Simulation summary

Compound; Functional; Remark; Result
loss of one H atom from adsorbed CH2CH to the Cu(111) surface, leaving C2H2* and H*; optB88-vdW//rev-vdW-DF2; the same calculation in rev-vdW-DF2 missed its lab check; activation energy from the adsorbed reactant 0.96 eV
CH2OH* decomposition to CHOH* + H* over Mo/N-terminated β-Mo2N(001); rev-vdW-DF2; "this method missed its lab check; the program warned about an electronic state"; activation energy from the adsorbed reactant 0.70 eV
BC* dissociation into B* and C* on Mo(321); optB88-vdW//rev-vdW-DF2; "the same calculation in rev-vdW-DF2 missed its lab check; only an estimate, as no saddle converged"; activation energy from the adsorbed reactant 0.95 eV
surface decomposition of CH3N* to CH2N* + H* on the Al termination of Al3Ti(110); optB88-vdW//rev-vdW-DF2; the same calculation in rev-vdW-DF2 missed its lab check; activation energy from the adsorbed reactant 1.13 eV
AlBr2I* dissociation to AlBr2* + I* on the (110) face of the γ phase of TiAl, Al-terminated; optB88-vdW//rev-vdW-DF2; "the same calculation in rev-vdW-DF2 missed its lab check; the saddle is mainly another motion than the bond's breaking"; "activation energy from the adsorbed reactant 0.06 eV; E_a,app (from the gas-phase reactant) -2.10 eV"
the reaction CH3CCH* → CH3CC* + H* on Ir(111); rev-vdW-DF2; this method missed its lab check; "activation energy from the adsorbed reactant 1.25 eV; E_a,app (from the gas-phase reactant) -1.80 eV"
elementary step HfNCl2* → HfNCl* + Cl* at the Hf/N-terminated (100) surface of HfN; RPBE//rev-vdW-DF2; the program warned about an electronic state; activation energy from the adsorbed reactant 1.00 eV
surface dissociation step C2H6(ad) → 2 CH3(ad) on ruthenium(10-11); r2SCAN+rVV10//rev-vdW-DF2; "the same calculation in rev-vdW-DF2 missed its lab check; only an estimate, as no saddle converged"; "activation energy from the adsorbed reactant 1.80 eV; E_a,app (from the gas-phase reactant) 1.32 eV"
CNH2(ads) → NH2(ads) + C(ads) on mixed-terminated (Co/Si) CoSi(100); rev-vdW-DF2; this method missed its lab check; activation energy from the adsorbed reactant 1.36 eV
the reaction CH2NCH* → CH2N* + CH* on Ru/Si-terminated CsCl-type RuSi(110); optB88-vdW//rev-vdW-DF2; the same calculation in rev-vdW-DF2 missed its lab check; activation energy from the adsorbed reactant 1.03 eV
elementary step *CH3CHCHC → *CH3CCHC + *H on the Ni/Si-terminated (010) facet of NiSi in the cell setting with b < a < c; optB88-vdW//rev-vdW-DF2; the same calculation in rev-vdW-DF2 missed its lab check; activation energy from the adsorbed reactant 1.35 eV
the reaction SiCl3F* → SiCl3* + F* on Si-terminated NbSi2(10-12); rev-vdW-DF2; "this method missed its lab check; the saddle is mainly another motion than the bond's breaking"; "activation energy from the adsorbed reactant 0.62 eV; E_a,app (from the gas-phase reactant) 0.22 eV"
elementary step Al(C2H5)F2* + * → AlF2* + C2H5* on Al-terminated RuAl(100); r2SCAN+rVV10//rev-vdW-DF2; the same calculation in rev-vdW-DF2 missed its lab check; "activation energy from the adsorbed reactant 1.61 eV; E_a,app (from the gas-phase reactant) -1.20 eV"
CHCHCHC* dissociation to CCHCHC* and H* on C54-phase TiSi2(131) with mixed Si/Ti termination (indexed with a < b < c); rev-vdW-DF2; this method missed its lab check; activation energy from the adsorbed reactant 1.00 eV
CNC(CH2)NC(ads) → CNCNC(ads) + CH2(ads) on Ni(111); rev-vdW-DF2; this method missed its lab check; activation energy from the adsorbed reactant 1.84 eV
the reaction Co(CH2CHCH2)* → Co(CH2CHCH)* + H* on Al/Co-terminated CoAl(110); rev-vdW-DF2; "this method missed its lab check; the program warned about an electronic state"; activation energy from the adsorbed reactant 0.47 eV
CHCCHCHCC(ads) → CHCCH(ads) + CHCC(ads) on IrSi(011) with Si termination, axes b < a < c; RPBE//rev-vdW-DF2; -; activation energy from the adsorbed reactant 2.14 eV
step Cu(CH3C(CH2)CH3)* → Cu* + CH3C(CH2)CH3* on the Al-terminated θ-CuAl2(001) surface; RPBE//rev-vdW-DF2; "the saddle has no imaginary mode on a rigid slab; the saddle is mainly another motion than the bond's breaking"; activation energy from the adsorbed reactant 0.96 eV
the reaction AlH(CH3)F* → AlHF* + CH3* on Al/Ir-terminated IrAl(110); rev-vdW-DF2; "this method missed its lab check; a bond is so stretched that an adsorbate may be little more than its pieces"; activation energy from the adsorbed reactant 0.95 eV
surface decomposition of NiCl2* to NiCl* + Cl* on the Si termination of NiSi2(111); optB88-vdW//rev-vdW-DF2; "the same calculation in rev-vdW-DF2 missed its lab check; it probably has a faster way to split"; "activation energy from the adsorbed reactant 0.08 eV; E_a,app (from the gas-phase reactant) -3.09 eV"
decomposition step of surface-bound cyclic C(CH3)CH2CH2CH2CH2 to cyclic C(CH3)CH2CH2CH2CH plus adsorbed H on Rh(211); r2SCAN+rVV10//rev-vdW-DF2; "the same calculation in rev-vdW-DF2 missed its lab check; the slab's lower magnetic state isn't used"; activation energy from the adsorbed reactant 0.01 eV
the reaction cyclo[C(CHCH3)CHCHCHCH]* → cyclo[C(CHCH2)CHCHCHCH]* + H* on Ni-terminated δ-Ni2Si(100) (axes b < a < c); optB88-vdW//rev-vdW-DF2; the same calculation in rev-vdW-DF2 missed its lab check; "activation energy from the adsorbed reactant 0.78 eV; E_a,app (from the gas-phase reactant) -1.78 eV"
surface decomposition of SiCl3CH3* to SiCl2CH3* + Cl* on the Si termination of Mo3Si(110); RPBE//rev-vdW-DF2; the reactant is unbound in this method, so this means little; activation energy from the adsorbed reactant 0.71 eV
surface decomposition of CH2NH* to CHNH* + H* on the Si termination of TaSi2(10-12); rev-vdW-DF2; "this method missed its lab check; the surface itself rearranges"; activation energy from the adsorbed reactant 0.82 eV